DFT results

At the ωB97M-V/SMD//B3LYP-D4 with 12 explicit outer waters plus a DLPNO-CCSD(T) correction found without them level, the aqueous equilibrium [WO2F(OH)(H2O)2] ⇌ [WO2F(OH)2(H2O)]⁻ + H⁺ (remark: the same calculation in ωB97M-V/SMD missed its lab check; the method's mean absolute error on like measurements is 1.9 log units) shows an ionisation constant pKa at 25 °C of 2.9.
At the r²SCAN+rVV10 level, La in place of Hf paired with a vacancy of O at the 180° domain wall on (010) in polar orthorhombic (Pca21) Hf0.5Zr0.5O2 (with the tetragonal pattern kept and the polar layers in register, cations ordered in planes that alternate along c, charge +1, defect at (0, 0, 0) and (0.25, -0.25, -0.25) of the non-polar parent's cell, 3-fold O site, one defect per 53 Å² of wall, wall moving with oxygen staying in its cation tetrahedron) (remark: not checked against measurements) shows a domain-wall motion barrier without the defect, for the same wall area of 0.141 eV.
At the transition-state theory on rev-vdW-DF2//r²SCAN+rVV10 level, the reaction SiH3CH3(g) → SiH2CH3* + H* (dissociative adsorption; SiH2CH3 goes to the Si atom and H to the Ga atom) at the two atoms of one dimer (bare Si and bare Ga) on bare Si(001)-2×1 surface (2.36 nm² supercell) (remark: r2SCAN+rVV10 missed its lab check on barriers; a lower path may exist) shows a log10[k(800 °C)/s⁻¹], starting from the adsorbed state of 9.3 and a log10[k(1000 °C)/s⁻¹], starting from the adsorbed state of 9.8.
According to r²SCAN+rVV10, a single Ir adatom on bare InP(110) has a minimum adatom–P distance at the TS of the lowest-barrier hop of 2.20 angstrom, a vertical distance above the clean surface's outermost atom at the saddle of the minimum-barrier hop of 1.06 angstrom, a q_Bader at the saddle point of the easiest hop of -0.31 e and an abs(μ_spin) on the adatom (Hirshfeld, easiest-hop saddle) of 1.05 μB.
At the transition-state theory on optB88-vdW//r²SCAN+rVV10 (no better than guessing on published processes) level, the initial uptake of bis(cyclopentadienyl)ruthenium after the inhibitor ethanol (100 Pa; a layer with a one-molecule gap in each cell wherever it stays) on bare TiN(100) versus amorphous SiO2 with 4.1 OH per nm² (precursor at 10 Pa) (remark: r2SCAN+rVV10 missed its lab check on sticking probabilities; first steps on ideal surfaces, not a film's selectivity; one patch of a glass that a learned potential made; the limits are for a further step that takes 1 s or no time; the slab has a lower form; this approach missed its lab check on selectivity; uptake on TiN(100) may be too low) shows a lower limit of lg(r_TiN(100)/r_SiO2) at 150 °C of -20.3, a lower limit of lg(r_TiN(100)/r_SiO2) at 250 °C of -19.6, a lower limit of lg(r_TiN(100)/r_SiO2) at 350 °C of -19.1, an upper limit of lg(R_TiN(100)/R_SiO2) at T = 150 °C of -8.8, an upper limit of lg(R_TiN(100)/R_SiO2) at T = 250 °C of -7.9 and an upper limit of lg(R_TiN(100)/R_SiO2) at T = 350 °C of -7.3.
At the r²SCAN+rVV10 on rescaled r²SCAN geometries level, Br trapped at a vacancy in Mo (space group Im-3m) (Br next to 14 Mo, including the vacancy's formation, Br taken from HBr with release of H2) (remark: not checked against measurements) shows an E_sol (no ZPE) of 3.81 eV and a zero-point-corrected dissolution energy (zero-point term from r²SCAN) of 3.80 eV.
At the r2SCAN level, Ge on Al's site next to Si on Al's site in wurtzite AlN (space group P63mc) (charge 0, Cs symmetry, local vibrational mode: the only one, mainly a stretch of N-Si) shows a mode kinetic energy fraction on N at 1.71 Å from the defect's Si of 0.66, a proportion of the vibrational mode's kinetic energy localised on the silicon of the defect of 0.15 and a mode kinetic energy fraction on N at 1.77 Å from the defect's Si of 0.08.
According to r2SCAN, CsCl-type RuAl(110) with 15.9 O atoms per nm², deposited at random and annealed (mean of 2 samples, 101 Å² surface cell) (remark: not checked against measurements) has a fraction of reflected electrons with conserved in-plane wavevector of 0.49 and an interband share of electron reflection of 0.43.
At the r2SCAN level, interstitially incorporated Y in amorphous Ru50Ta50 (inserted into the largest voids, then relaxed, average over sites) (remark: this method missed its lab check; a learned potential made the glass; single hops understate the barrier to diffusion) shows an E_m of the easiest single hop of 2.01 eV.
According to PBEsol + Landauer transport, sulfur impurity at the Σ5 (210)[001] symmetric tilt boundary in fcc iridium (substituted for Ir, areal solute concentration 1.21 atoms/nm²) (remark: the same calculation in r2SCAN missed its lab check on pure metals' clean boundaries; may not be converged) has an added area-specific resistance vs. the undoped boundary of 0.092 fΩ m², an area-normalized resistance of 0.540 fΩ m², an average reflection probability R of 52.7 % and a G/A (Landauer) of 0.9765 ×10¹⁵ S/m².
At the r²SCAN ΔSCF on r²SCAN+rVV10 geometries level, a C atom (bonded to H, 2 C and Hf; one of 5 alike) of intact adsorbed HfCp(NMe2)3 on amorphous HfO2 with 6.7 OH per nm² (coverage 0.84 per nm²) (remark: its lab check passed, but had no case like this; one small patch, and a learned potential made the glass; at best metastable, as a reacted form is lower; a bond of the surface opens) shows a C 1s core-electron binding energy (CEBE) from the adsorbate-free substrate's vacuum level on a scale anchored to one measured line of 289.26 eV.
According to HSE06-D3(BJ)//r²SCAN+rVV10, the reaction In(OCH3)2* + F* → In vacancy + InF(OCH3)2(g) at a top In atom (originally bonded to 6 F) on (01-12) InF3 (1.17 nm² supercell) (remark: not checked against measurements) has a desorption energy of the volatile etch product of 5.16 eV.
According to PBEsol + Boltzmann transport with a constant mean free path, tetragonal Na-Au compound Na2Au (space group I4/mcm) (relaxed using the r2SCAN functional) (remark: the same calculation in r2SCAN missed its lab check; so anisotropic that a polycrystal's value can lie far from the mean) has a 1/(e·abs(mean R_H)) at 295 K of 4.37 ×10²² cm⁻³ and a Hall mobility at 295 K normalized to a 1 nm mean free path of 0.921 cm²/(V s).
At the PBEsol level, layered h-Al0.75Sc0.25N (constrained flat) with 18.8 cat.% Be and charge-compensating nitrogen vacancies (6.25% of N sites) (zero external stress, random alloy modelled by one Al27Sc12Be9N45 SQS) (remark: the same calculation in HSE06 missed its lab check) shows a calculated electronic band gap (counting any defect levels) of 1.57 eV.
At the r²SCAN on r²SCAN+rVV10 geometries level, one Xe atom in hydrogenated amorphous silicon carbonitride (SiCN:H) with 21% H (modelled as Si46N32C26H28) (at one cell's bottleneck, in a ring of 6 Si, 3 C and 3 N atoms, centred 1 Å from the nearest atom of the undisturbed glass, closest contact Xe to H 2.07 Å) (remark: not checked against measurements; the glass is a bond-switching model) shows a percolation barrier for permeation through the glass, measured from the free gas of 7.94 eV and an E_a for diffusion (highest transition state on the easiest route through the glass vs. the most stable site) of 7.20 eV.
According to PBEsol, Pca2₁ ZrO2 with 12.5% Y on cation sites and 6.25% F on anion sites (zero stress, one Zr28Y4O60F4 SQS supercell, coherent switching, oxygen moving across the cation planes, Pbcm pathway) (remark: the same calculation in r2SCAN+rVV10 missed its lab check; real films switch at far lower fields) has an intrinsic coercive field from max. dE/dP along the path, forward switching of 14.4 MV/cm and a backward-switching intrinsic E_c, from the steepest gradient of the energy–polarization path of 14.5 MV/cm.
At the r²SCAN+rVV10 level, Pca2₁ Hf0.25Zr0.75O2 with an uncompensated oxygen-vacancy concentration of 4.69% of the O sublattice (0 GPa, Zr24Hf8O61 quasirandom supercell, single configuration, single domain, 1-axis on the long axis, 3-axis on the polarization vector as defined from cubic fluorite) (remark: not checked against measurements) shows a stiffness tensor element c11 of 372 GPa, a stiffness tensor element c22 of 368 GPa, a stiffness tensor element c33 of 323 GPa, a stiffness tensor element c23 of 115 GPa, a stiffness tensor element c13 of 109 GPa and a stiffness tensor element c12 of 151 GPa.
At the B2GP-PLYP-D3(BJ)//ωB97X-D3(BJ) level, the dipolar dissociation (DD) channel e⁻ + C2H5F → H⁻ + [CH3CHF]⁺ + e⁻ (gas phase) (parent molecule: fluoroethane) (remark: not checked against measurements) shows a reaction threshold energy from thermochemistry at 0 K of 11.46 eV.
At the LAK on r²SCAN geometries level, an In atom (neighbours O at 2.05, 2.07, 2.11 and 2.12 Å; nearest metal Zn at 2.95 Å; 2.16 Å from the defect) at an O vacancy (charge +1; the missing O was bonded to 3 In; nearest metals In at 2.1 Å, In at 2.2 Å, In at 2.6 Å, In at 3.3 Å and Zn at 3.5 Å) in amorphous In-Ga-Zn-O (In:Ga:Zn = 2:1:2) (remark: not checked against measurements; a learned potential made the glass; the isotropic part lacks core polarization; this form is never the stable one in HSE06) shows a ¹¹⁵In isotropic hyperfine coupling constant of 351 MHz, a smallest-magnitude principal value of the ¹¹⁵In hyperfine tensor of 333 MHz, a ¹¹⁵In hyperfine coupling tensor principal component (intermediate in magnitude) of 335 MHz and a ¹¹⁵In hyperfine interaction along the principal axis of strongest coupling of 385 MHz.
According to r²SCAN+rVV10, a rearranged F-bearing amorphous Al2O3 surface at an adsorbed HF coverage of 5.4 nm⁻² (1.11 nm² supercell) (remark: a rebuilt layer, which a real surface needn't reach; one patch of a glass that a learned potential made) has a valence band edge of the top half of the slab, referenced to the vacuum level of -8.09 eV and a LUMO level of the upper half of the slab relative to vacuum of -2.29 eV.
At the TASK level, an N vacancy near the interface of Si3N4 deposited on the polar faces of Al0.25Ga0.75N (1.2 Å into the amorphous Si3N4 from interface 1, the metal face, (0001), of Al0.25Ga0.75N against Si3N4, at a site bonded to 1 Ga + 2 Si) (remark: one site in one model; one charge is only metastable; the glass itself may hold the carrier; the same calculation in HSE06 missed its lab check) shows a thermodynamic charge transition level ε(+3/+1) referenced to the Al0.25Ga0.75N valence band maximum of 0.48 eV and a thermodynamic charge transition level ε(+2/+1) referenced to the Al0.25Ga0.75N valence band maximum of 0.15 eV.
According to rev-vdW-DF2, an ordered monolayer of the alkyne C20H38 (R-C≡CH → RCC* + ½ H2, R = octadecyl) on pristine Cu(100) (molecular coverage 3.94 nm⁻², 1 per periodic cell) (remark: not checked against measurements) has a monolayer formation energy per molecule from the uncoated substrate and the vapor (negative values favorable) of -2.58 eV, an energy change per unit area on reaction of the gas with the uncoated surface (negative if energy is released) of -10.2 eV/nm² and a work function of the bare surface of 4.82 eV.
At the PBEsol on rescaled r²SCAN geometries level, a substrate-free layer, 0.75 nm thick, parallel to the (101) plane of tetragonal Cu-Al compound CuAl2 (space group I4/mcm) (12 atomic layers, Al termination top and bottom, bulk-truncated d_12(Al–Cu) = 0.34 Å, ordered H adatoms (4.3 nm⁻²) on the top face only, 300 K, I ∥ [1-1-1]) (remark: not checked against measurements) shows a ballistic conductance normalised to width of 4.90 G₀/nm, a specific ballistic conductance G_b/A of 0.506 ×10¹⁵ S/m², a specific ballistic conductance (G/A) divided by its bulk value of 0.515, a fraction of bulk conductivity at the same constant scattering time of 0.282 and a ballistic conductance ratio G/G_clean (same crystallographic direction) of 0.758.
At the r²SCAN + T-matrix and Boltzmann transport level, V on C's site in 3C-SiC (space group F-43m) (charge +3, V relaxed off the site, like an interstitial beside a vacancy, no free-carrier scattering) (remark: this method missed its lab check on dopants that give free carriers; the defect's scattering is probably a little low; may not be converged in the phonon mesh; rough, as it's largely extrapolated to long waves) shows a κ_lat(300 K) at a defect concentration of 1×10²¹ cm⁻³ of 68.3 W/(m·K).